Task: estimate the r²SCAN+rVV10 result for BaCs2Te2 (space group Ibam).
Answer: bulk modulus K 11 GPa